[r²SCAN+SOC] YAg5 [P4/mmm], constrained to the Mg5Y lattice: DOS near EF (about ±0.2 eV) = 0.459 states/eV per atom
[MS-PBEl] GaInSc4N2 [P-6m2]: DOS near EF (about ±0.2 eV) = 0.510 states/eV per atom
[TM] SnTaBa2O6 [P4/mmm], -0.75% uniaxial strain parallel to [110]: DOS near EF (about ±0.2 eV) = 0.119 states/eV per atom, elastic strain energy = 0.616 meV per atom, σ_uniaxial (tensile > 0) = -1.585 GPa
[r²SCAN+SOC] V5RuGa2 [P-4m2]: DOS near EF (about ±0.2 eV) = 1.008 states/eV per atom
[mBEEF] NbFePb2O6 [P4/mmm]: DOS near EF (about ±0.2 eV) = 0.111 states/eV per atom, spin polarization around the Fermi energy = -64.36 %, highest spin moment of any atom = 4.111 Bohr magnetons; vs lab value: PbFe0.5Nb0.5O3 (alloy, rhombohedral perovskite, R3): ordered moment = 2.55 μB (polycrystal, for Fe, 4.2 K, neutron diffraction)
[HSEsol] Cr5Ti [C2/m], -2.4% equibiaxial strain in (010): DOS near EF (about ±0.2 eV) = 0.456 states/eV per atom, elastic strain energy = 15.60 meV per atom, average in-plane stress (σxx + σyy)/2 (tensile > 0) = -9.258 GPa
[DFT-PBEsol] NbO-type WN, +1% equibiaxial strain in (001): DOS near EF (about ±0.2 eV) = 0.293 states/eV per atom, free-carrier plasma energy averaged over all directions = 5.496 eV, intraband plasma energy for polarisation parallel to the basal plane = 5.500 eV, free-carrier plasma energy in the c direction = 5.489 eV, ⟨ρλ⟩ (orientational average) = 11.22 10⁻¹⁶ Ω m², ab-plane ρ × λ = 11.23 10⁻¹⁶ Ω m²
[DFT-PBEsol] Al2PSb [C2/m], constrained to the Ga2PSb lattice: DOS near EF (about ±0.2 eV) = 0.372 states/eV per atom, average Fermi velocity = 8.879 10⁵ m/s
[DFT (LDA)] ZnLiRbF6 [P312], -1.5% uniaxial strain parallel to [0001] (remark: doubtful: the average over energy may be far from the value at the Fermi level itself, and can even change the other way): DOS near EF (about ±0.2 eV) = 1.238 states/eV per atom
[DFT (r2SCAN)] Zn2PdLaCa [Imm2], -1.2% equibiaxial strain in (100): DOS near EF (about ±0.2 eV) = 0.641 states/eV per atom, elastic strain energy = 2.162 meV per atom, average in-plane stress (σxx + σyy)/2 (tensile > 0) = -1.340 GPa
[r²SCAN+rVV10] Cr5W3 [P4/mmm]: DOS near EF (about ±0.2 eV) = 0.561 states/eV per atom
[DFT (LDA)] Rh4ZnGe2 [P4/mmm]: DOS near EF (about ±0.2 eV) = 0.328 states/eV per atom
[DFT (LDA)] Co4RhZr [F-43m]: DOS near EF (about ±0.2 eV) = 1.416 states/eV per atom, spin polarization around the Fermi energy = -65.03 %, highest spin moment of any atom = 1.424 Bohr magnetons
[DFT-PBEsol] Ti4WC5 [I4/m]: DOS near EF (about ±0.2 eV) = 0.275 states/eV per atom, GH = 222.2 GPa, isotropic Young's modulus in the Voigt–Reuss–Hill (VRH) scheme = 533.8 GPa, elastic stiffness constant C11 = 619.7 GPa, elastic stiffness constant C12 = 145.4 GPa, elastic stiffness constant C13 = 119.5 GPa
[vdW-DF-cx] HfScN2 [R-3m]: DOS near EF (about ±0.2 eV) = 0.228 states/eV per atom, average Fermi velocity = 8.566 10⁵ m/s
[DFT-PBEsol] LaY3Sb2Se2 [Pm]: DOS near EF (about ±0.2 eV) = 0.412 states/eV per atom